Calculated properties

Crystal & Symmetry & System & Method & Computed energy band gap [eV] \\
\hline
In4GaP3Sb2 & Imm2 & - & HSE & 0.44 \\
FeCuAl(100) surface & P4/nmm & 7.3 Å thick layer & GGA-PBEsol & 0.00 \\
ordered Ba₀.₅Ca₀.₅F(101̄0) surface & R3̄m & 6.3 Å thick layer & r²SCAN & 0.00 \\
Pt₂AgB & P2₁/m & - & HSE & 0.00 \\
Pd₂CuAl₃(101) surface & P4/mmm & 8.6 Å thick layer & GGA-PBEsol & 0.00 \\
Ag₂HgSiSe₄(100) surface & I4̄2m & 5.8 Å thick layer & HSE & 1.94 \\
La₃In₂Ge & - & slab model of the (101̄0) surface, with a thickness of about 9 Å, orientation given in the ordered crystal's own axes & HSE & 0.00 \\
LiLaSn₂(100) surface & Cmcm & 11.3 Å thick layer & r²SCAN & 0.00 \\
CoCu₂Al & C2/m & - & HSE & 0.00 \\
Y₆MnSn₂ & - & slab model of the (101̄0) surface, approximately 14 Å thick, indexed in the ordered unit cell, with Ge on the outermost Sn sites & HSE & 0.00 \\
RbMnVBr₆(112̄0) surface & P312 & 6.7 Å thick layer & HSE & 2.71 \\
Ti₅Ru₄Al(110) surface & P4/mmm & 4.3 Å thick layer & HSEsol & 0.00 \\
Pb5S4Se & I4/m & (001) surface, 11.9 Å film & AM05 & 1.39 \\
BaAg₂Al & P6₃/mmc & - & GGA-PBEsol & 0.00 \\
Ba₆Sr₈Ca & R3̄ & - & r²SCAN & 0.00 \\
TaW & Fd-3m & (110) surface, 4.5 Å film & r2SCAN+SOC & 0.00 \\
Ru₄Co₃NiAl₈ & I4/mmm & - & r2SCAN-L & 0.00 \\
Ba₅Ca & P4/mmm & - & vdW-DF-cx & 0.00 \\
TaCu₅(101) surface & P4/mmm & 10.5 Å thick layer & r2SCAN+SOC & 0.00 \\
Sr₂CaLaTe₄ & P2/m & - & HSE & 0.00 \\
ZrGeSeTe₃ & Cmc2₁ & isolated sheet, 1 layer thick & HSE06+D3 & 1.57 \\
PdCrO₄(110) surface & I4₁md & 8.9 Å thick layer & optB88-vdW & 0.00 \\
Se₈TeO₃ & C2 & - & r2SCAN+rVV10 & 1.06 \\
Ru₂Rh₂NiAl₅ & P4mm & - & HSE & 0.00 \\
AuSn₂Bi(112̄0) surface & R3m & 8.5 Å thick layer & GGA-PBEsol & 0.00 \\
Y₂Pt₃Cu(101̄0) surface & P6₃/mmc & 14.1 Å thick layer & GGA-PBEsol & 0.00 \\
Ag2CuSnTe4 & I-42m & - & HSE & 0.00 \\
YTiF6 & Fm-3m & (001) surface, 8.2 Å film & HSE & 3.53 \\
Zr2BN & Cmcm & - & r2SCAN+rVV10 & 0.00 \\
In2Sb2S3Te3 & Pm & - & HSE06+D3(BJ) & 0.00 \\
Li₄UO₅(110) surface & I4/m & 4.7 Å thick layer & TASK & 2.63 \\
BeAg2GeTe4 & Fmm2 & - & r²SCAN & 0.00 \\